{"formula": "CSn", "sg": "P6_3mc, #186", "xc": "DFT (PBEsol)", "orientationally averaged effective hole mass (harmonic average) [m_0]": 0.204}
{"formula": "BN", "sg": "P-6m2", "case": "+4.5% biaxial strain in the (0001) plane, other dimensions held", "xc": "DFT (LDA)", "remark": "doubtful", "orientationally averaged effective hole mass (harmonic average) [m_0]": 0.963}
{"formula": "Ta2O5", "sg": "Pmmn", "xc": "DFT (PBE)", "orientationally averaged effective hole mass (harmonic average) [m_0]": 2.268}
{"formula": "GeMg2O6Si", "sg": "Cc, #9", "case": "strained +4.5% in shear between [100] and [010]", "xc": "RPBE", "orientationally averaged effective hole mass (harmonic average) [m_0]": 3.917}
{"formula": "Al3B5N8", "sg": "Imm2", "case": "at 1.5 GPa", "xc": "optB88-vdW", "remark": "doubtful", "orientationally averaged effective hole mass (harmonic average) [m_0]": 1.905}
{"formula": "Hg2Zn3S4Se", "sg": "R3m", "xc": "DFT (PBEsol)", "orientationally averaged effective hole mass (harmonic average) [m_0]": 0.194}
{"formula": "rutile F2Ni", "sg": "P4_2/mnm, #136", "xc": "PBEsol+U", "remark": "doubtful", "orientationally averaged effective hole mass (harmonic average) [m_0]": 2.286}
{"formula": "ordered MoS1.5Se0.5", "sg": "P3m1, #156", "case": "uniaxially strained by -3% along [0001]", "xc": "GFN1-xTB (tight binding)", "remark": "doubtful: it relaxed to a cell whose proportions differ from the given one's by over 8%", "orientationally averaged effective hole mass (harmonic average) [m_0]": 1.033, "energy relative to the unstrained structure [meV per atom]": 4.821, "uniaxial stress (tension positive) [GPa]": -3.025}
{"formula": "Ag2NbO6Ta", "sg": "Amm2, #38", "xc": "mBJ", "remark": "doubtful", "orientationally averaged effective hole mass (harmonic average) [m_0]": 1.544}
{"formula": "Cu2O", "sg": "Pn-3m, #224", "case": "(001) in-plane biaxial strain of +2.4%, no out-of-plane cell relaxation", "xc": "DFT (LDA)", "orientationally averaged effective hole mass (harmonic average) [m_0]": 0.408, "energy relative to the unstrained structure [meV per atom]": 11.77, "average of the two in-plane principal stresses (tension taken as positive) [GPa]": 6.416, "measured": "unstrained Cu2O (Pn-3m): hole mass = 0.7 m_e"}
{"formula": "ordered Sn0.5Ge0.5Se", "sg": "Pmc2_1, #26", "case": "+2% strain along [100], no Poisson relaxation", "xc": "GLLB-SC", "orientationally averaged effective hole mass (harmonic average) [m_0]": 0.439}
{"formula": "GeO2", "sg": "P6_222, #180", "case": "in the TiO2 lattice", "xc": "DFT (r2SCAN)", "remark": "doubtful", "orientationally averaged effective hole mass (harmonic average) [m_0]": 4.389}